Calculated properties

crystal & method & formation enthalpy [eV/atom] & experiment \\
\hline
rutile O$_{2}$Sn & SCAN & -1.93 & formation enthalpy = -581 kJ/mol (cassiterite, 298 K) \\